## Si vacancy with added 4 H near the interface of nitrided SiO2 on 4H-SiC(11-20), interface 1, 2.2 Å inside the 4H-SiC
DFT-r2SCAN results
remark: one site in one model; this method missed its lab check
C-H bond length, charge state 0: 1.082 Å
harmonic C-H stretching-mode wavenumber (q = 0): 3177 cm^-1
anharmonic ν(C-H), q = 0: 3059 cm^-1
harmonic C-D bond-stretching wavenumber, charge state q = 0: 2332 cm^-1
anharmonic C-D stretch wavenumber at charge state 0: 2269 cm^-1